First-principles data

Formula	System	Functional	Nearest-neighbour Ca–Ta distance [Å]	Deformation energy, E_def, of the 2D sheet [eV]
single Ca atom on unsupported 1H-phase TaS2 monolayer with one substitutional O at an upper-face S site	at the saddle point for penetration through the sheet	rev-vdW-DF2	3.07	5.42